{"formula": "(311) Mn3Ge surface", "sg": "Pm-3m", "case": "film thickness 5.4 Å", "xc": "DFT-HSE06", "remark": "doubtful: it includes the strain energy of another functional's geometry", "surface energy [J/m2]": 1.02}
{"formula": "In2Al5P2As5", "sg": "Cm", "case": "neutral P vacancy (next to 4 Al), 42-atom cell", "xc": "DD-RSH-CAM", "computed widest gap near the Fermi level [eV]": 0.490, "net spin moment of the cell [μB]": 1, "largest spin moment on one atom [μB]": 0.054}
{"formula": "AlZr4C3", "sg": "P6_3/mmc", "xc": "r2SCAN+SOC", "density of states within about 0.4 eV of the Fermi level [states/eV per atom]": 0.234}
{"formula": "Zn2CdMgTe4", "sg": "Amm2", "case": "Ga substituting for Zn (Ga_Zn), 1 in every 8 substituted", "xc": "DFT-r2SCAN", "lattice constant a [Å]": 4.475, "lattice constant b [Å]": 8.932, "lattice constant c [Å]": 12.75, "mean distance from the doped site to its 4 nearest neighbours [Å]": 2.797, "change in volume per atom [%]": 1.219}
{"formula": "(110) CuGeP2 surface", "sg": "I-42d", "case": "film thickness 3.7 Å", "xc": "r2SCAN+D3(BJ)", "surface energy [J/m2]": 1.02}
{"formula": "Au4Fe", "sg": "I4/mmm", "xc": "PET-OMat-S (machine-learned potential)", "formation energy [eV/atom]": 0.05}
{"formula": "BaHOCl", "sg": "Pnma", "case": "(010) surface, 9.5 Å film", "xc": "DFT-r2SCAN", "distance between the film's outermost nuclei [Å]": 8.476, "shortest distance between two atoms [Å]": 0.969}
{"formula": "(11-20) NiCo3Ir surface", "sg": "R3m", "case": "film thickness 5.1 Å", "xc": "DFT-PBEsol", "density of states within about 0.2 eV of the Fermi level [states/eV per atom]": 1.360, "spin polarisation near the Fermi level [%]": -40.96, "largest spin moment on one atom [μB]": 1.924}